1. the reaction CHCHCHCHCCHCH* → CHCHCCHCH* + C2H2* on Rh(100): harmonic transition-state theory on RPBE//rev-vdW-DF2 log10 of the forward rate constant in s⁻¹ (200 °C) 4.1, log10 of the forward rate constant in s⁻¹ (300 °C) 5.8, log10 of the forward rate constant in s⁻¹ (400 °C) 6.9, log10 of the backward rate constant in s⁻¹ (300 °C, per site at unit coverages) 1.0
2. Ge(111) covered by 1 ML H (one per top Ge atom), etch step (*Ge)3Ge(CH3) + HF(g) → (*Ge)2GeF(CH3) + *GeH (HF breaking the Ge-Ge back bond), in-plane supercell area: 1.25 nm2: transition-state theory on rev-vdW-DF2//r2SCAN+rVV10 (remark: r2SCAN+rVV10 missed its lab check on barriers) log10 of the rate of crossing the barrier in s⁻¹ (from the gas at 1 Torr, per free site, 25 °C) -26.7, log10 of the rate of crossing the barrier in s⁻¹ (from the gas at 1 Torr, per free site, 250 °C) -14.1, log10 of the rate of crossing the barrier in s⁻¹ (from the gas at 1 Torr, per free site, 600 °C) -7.3, log10 of the rate constant of crossing the barrier in s⁻¹ (from the adsorbed state, 25 °C) -19.8
3. one Se atom interacting with a free-standing 1H-WS₂ monolayer containing one V_S on its top face: rev-vdW-DF2 on r2SCAN+rVV10 geometries (remark: barely checked against measurements) energy relative to an adatom on the pristine sheet (at its deepest site) -3.87 eV
4. gaseous WCl5(SMe), name: pentachloro(methanethiolato)tungsten: binary-encounter-Bethe (BEB) theory on G0W0 levels//ωB97X-D3(BJ) (remark: not checked against measurements) total electron-impact ionization cross section at 70 eV 29.6 Å², total electron-impact ionization cross section at 100 eV 28.1 Å², total electron-impact ionization cross section at 200 eV 21.6 Å², total electron-impact ionization cross section at 500 eV 12.3 Å², total electron-impact ionization cross section at 1000 eV 7.38 Å²
5. Ru (space group Fm-3m), in shear on (001) along [100], other stresses relaxed: RPBE (remark: not checked against measurements; in r2SCAN an instability sets in before the peak) engineering shear strain at the peak stress 21 %
6. AlCl₂F* → AlCl₂* + F* on the Al-terminated NiAl(100) surface: rev-vdW-DF2 (remark: this method missed its lab check) activation barrier from the adsorbed reactant 0.49 eV, energy of the transition state relative to the gas-phase reactant -2.26 eV
7. an extra Ni atom in amorphous SiOₓ with x = 1.75, charge 0, mean over cells' lowest sites: PBEsol on r2SCAN geometries (remark: not checked against measurements; the glass is a bond-switching model) solution energy (against bulk Ni) 2.05 eV, solution energy (against a free Ni atom) -3.41 eV
8. Si_3≡Si• + CH₃ near the HfO₂/Si(001) interface, distance from interface 1 0.6 Å, within Si, upper (001) face adjoining HfO₂: HISS (remark: one site in one model; the site was built around H, so may be tight; a lower structure may be missing; its depth differs with its charge; not checked against measurements) binding energy (positive if bound) relative to a free CH3 radical (charge 0 before and after) 2.08 eV, binding energy (positive if bound) relative to a free CH3 radical (Fermi level at mid-gap of Si) 2.08 eV, binding energy (positive if bound) relative to a free CH3 radical (Fermi level at the CBM of Si) 1.86 eV
9. bare (001) surface of monoclinic HfO₂, surface Hf atom (bonded to 4 O, and to O of the adsorbate; 0.7 Å below the adsorbate-free surface's top heavy atom) beside intact adsorbed AlMe2(OiPr), θ = 0.95 nm⁻²: PBEsol ΔSCF on r2SCAN+rVV10 geometries (remark: its lab check passed, but had no case like this; the surface is metastable, as it has a lower form; its calibration, in a metal, may not carry over; at best metastable, as a reacted form is lower; a bond of the surface opens; less sure for a transition metal in a compound) core-level Hf 4f7/2 binding energy (from the vacuum level of the adsorbate-free surface, calibrated to one measured line) 21.78 eV
10. α-Al2O3 (space group R-3c), Mg on Al's site next to interstitial H, net spin 2 μB at charge +2 and 1 μB at charge +1: HISS (remark: it has rearranged away from the named sites; one charge is never the lowest (negative U); such values missed their lab check) emission width at 0 K (electron capture at charge +2) 0.80 eV
11. reaction SiH3CH3* → CH3* + SiH3* on Si-terminated PtSi(011) (axes b < a < c) precovered with 6.3 Cl per nm², periodic surface cell of 1.58 square nanometres: rev-vdW-DF2 (remark: this method missed its lab check on clean surfaces' barriers; the surface itself rearranges; only an estimate, as no saddle converged) activation barrier from the adsorbed reactant 2.08 eV, reverse activation barrier from the separately adsorbed products 1.69 eV
12. PbZrO3 (space group Pbam), interstitial N: hybrid DFT (HSE06) (remark: a lower state may be missing; this method missed its lab check on levels) zero phonon line (electron capture at charge 0) 2.20 eV, relaxation energy (electron capture at charge 0) 1.26 eV, emission peak if radiative (electron capture at charge 0) 0.95 eV, emission width at 300 K (electron capture at charge 0) 0.72 eV